Simulation summary

According to r2SCAN, hafnium silicon selenide (space group P4/nmm) has a wavelength of the reflectance dip of 630 nm and a dip reflectance of 32 %.
At the r2SCAN+rVV10 level, the yttrium telluride Y3Te4 (space group Pbam) shows a wavelength of the reflectance dip of 700 nm and a dip reflectance of 19 %.